Calculated properties

r2SCAN predicts that NaAlSi (space group P4/nmm, #129) has a mean Bader basin volume (Na) of 10.3 Å³, a mean Bader basin volume (Al) of 8.4 Å³ and a mean Bader basin volume (Si) of 43.1 Å³.
r2SCAN predicts that Hf5Ga3S (space group P63/mcm, #193) has a mean Bader basin volume (Hf) of 15.8 Å³, a mean Bader basin volume (Ga) of 22.8 Å³ and a mean Bader basin volume (S) of 18.2 Å³.